Calculated properties

BiI3 (bismuth triiodide), isolated sheet
functional: DFT-LDA
E_vac − E_VBM: 6.55 eV